When the Zr-Co-Bi compound Zr₆CoBi₂ (space group P6̄2m, #189) is calculated with Eliashberg theory (on r2SCAN's linear response, with PBEsol's spin-orbit correction), the λep⟨(ħω)²⟩ in r²SCAN, including any correction for spin–orbit coupling is 120 meV² and the r2SCAN logarithmically averaged phonon energy ħω_log, with the spin-orbit coupling correction if any is 12.8 meV.
When Sc₃Zn₃N (scandium zinc nitride) (space group Fd3̄m, #227) is calculated with r2SCAN, the λep⟨(ħω)²⟩ in r²SCAN, including any correction for spin–orbit coupling is 206 meV² and the logarithmic average phonon frequency ω_log is 23.3 meV.